Calculated properties

Bi2CdK4 in R-3m was studied in PET-OMat-S (machine-learned potential), where its bulk modulus equals 10 GPa.

Within LDA, GaNbZr in I4/mmm is found to have a density of states within about 0.4 eV of the Fermi level of 0.794 states/eV per atom.

Mo3Ta2Ti in Cmm2 was studied in PBEsol, where its energy of formation equals -0.03 eV per atom.

AgLi2AsS4 in I-42m was studied in HSE06, where its computed smallest direct gap equals 2.996 eV.

GaCl2I in C2/m was studied in HSE06+D3, where its shortest distance from I to its first shell of neighbours equals 2.462 Å and its longest distance from I to its first shell of neighbours equals 2.462 Å.

AuPd2V in P4/mmm ([100] axis strained uniaxially by -0.75%) was studied in HSE06, where its computed band gap equals 0.00 eV.

Co3RhRu2Ta2 in C2/m was studied in r²SCAN, where its energy of formation equals -0.16 eV per atom.

Within r²SCAN, LaScSbTe in R3m is found to have a resistivity from phonons at 300 K (in the basal plane) of 24.74 μΩ cm, a resistivity from phonons at 300 K (along c) of 22.95 μΩ cm, an electron-phonon coupling constant λ of 0.246 and an electrons' mean free path at 300 K of 8.611 nm.